Computed values

Compound	Case	Theory	Remark	Result
CH₃CH* → CH₃* + CH* on Si-terminated TaSi₂(101̄2)	-	optB88-vdW//rev-vdW-DF2	not checked against measurements	reaction energy (each species adsorbed separately) -0.43 eV
Si(100)-(2×1) surface with every surface dimer terminated by one H per atom	etch step (*Ge)2(*GeH)SiH + H(g) → (*Ge)2SiH2 + *GeH• (H• breaking the Si-Ge dimer bond, from the Si side; Ge in place of three of the site's Si neighbours), 1.18 nm^2 surface supercell	HSE06-D3(BJ)//r2SCAN+rVV10 with a ωB97M-V cluster correction	not checked against measurements	reaction energy (from the separated reactants to the product) -1.49 eV
native copper oxide modeled as Cu₂O(100) with 5.6 bridging OH nm⁻²	reaction Hf(NEtMe)4 → Hf(NEtMe)3* + NEtMe* (with further changes of bonds; Hf(NEtMe)4 = tetrakis(ethylmethylamido)hafnium), simulation cell cross-section 1.43 nm²	HSE06-D3(BJ)//r2SCAN+rVV10	not checked against measurements; other bonds change too	reaction energy (from the separated reactants to the adsorbed products, with the surface annealed) -2.55 eV
reaction Ru(acac)* → Ru* + acac* on Ru(0001)	acac: acetylacetonate	rev-vdW-DF2	this method puts whole depositions too far uphill	reaction energy (each species adsorbed separately) -0.22 eV
a-SiO₂ slab with 4.1 surface OH per nm²	reaction O-[C4H12NSi]* + MoF6 → O-MoF5* + [C4H12NSi]F at a full inhibitor layer of bis(dimethylamino)dimethylsilane (bound by SiMe2(NMe2)2 + H* → SiC4H12N* + C2H7N; 2.1 per nm²), simulation cell cross-section 1.45 nm²	HSE06-D3(BJ)//r2SCAN+rVV10	not checked against measurements; one patch of a glass that a learned potential made; the slab has a lower form	reaction energy (from the separated reactants to the adsorbed products) 0.31 eV
the reaction SiHI3* → SiI3* + H* on Si-terminated NiSi2(111)	-	optB88-vdW//rev-vdW-DF2	not checked against measurements	reaction energy (each species adsorbed separately) -0.96 eV
bare Mo(110) surface	reaction MoO2Cl2 → MoO2Cl2* (between the inhibitors) at a full inhibitor layer of butylamine (bound by BuNH2 → C4H10N* + ½ H2; 5.9 per nm²), simulation cell cross-section 1.54 nm²	r2SCAN+rVV10	not checked against measurements; the inhibitors move aside, over an unknown barrier	reaction energy (from the separated reactants to the adsorbed products) -2.95 eV
RhCl(PF₃)₂* + Al(CH₃)₂* → Al(CH₃)₂Cl* + Rh(PF₃)₂* on Rh(211)	-	rev-vdW-DF2	this method puts whole depositions too far uphill; a bond is so stretched that an adsorbate may be little more than its pieces	reaction energy (each species adsorbed separately) -0.02 eV
SiCl_ads + H_ads -> HCl_ads + Si_ads on NbSi₂(101̄2) (Si-terminated)	-	optB88-vdW//rev-vdW-DF2	not checked against measurements	reaction energy (each species adsorbed separately) 1.46 eV
dissociation of adsorbed CH₃OH into adsorbed CH₃O and H on Mo/N-terminated β-Mo₂N(001)	-	optB88-vdW//rev-vdW-DF2	not checked against measurements	reaction energy (each species adsorbed separately) -0.69 eV
clean TiN(100)	reaction Mo(NtBu)2(NMe2)2 → Mo(NtBu)2(NMe2)* + NMe2* (Mo(NtBu)2(NMe2)2 = bis(tert-butylimido)bis(dimethylamido)molybdenum) at a full inhibitor layer of bis(dimethylamino)dimethylsilane (bound by SiMe2(NMe2)2 → SiC4H12N* + C2H6N*; 1.1 per nm²), less one molecule per cell,, simulation cell cross-section 1.78 nm²	rev-vdW-DF2//r2SCAN+rVV10	not checked against measurements	reaction energy (from the separated reactants to the adsorbed products) -2.69 eV
reaction of adsorbed cyclo[CCCH₂CH₂CH(O)CHCH₂CH₂] with adsorbed O to adsorbed cyclo[CCCH₂CH₂CCH(O)CH₂CH₂] and OH on Ir(211)	-	optB88-vdW//rev-vdW-DF2	not checked against measurements	reaction energy (each species adsorbed separately) 0.39 eV